DFT results

Ti on Hf's site next to Zr on Hf's site in HfO2 (Pca21) (charge +1, spin 1/2, about C1 symmetry, nucleus: Hf with 7 O at 2.02 to 2.22 Å, 3.16 Å from the atom with the most spin) was studied in HSE (remark: hardly checked against measurements for such a metal; a lower, rearranged state exists; the electron may be partly the host's own; the isotropic part lacks core polarization), where its ¹⁷⁷Hf principal hyperfine coupling constant (smallest in magnitude) equals -4.13 MHz, its ¹⁷⁷Hf A-tensor eigenvalue of intermediate magnitude equals -4.54 MHz and its largest-magnitude principal value of the ¹⁷⁷Hf hyperfine tensor equals -4.79 MHz.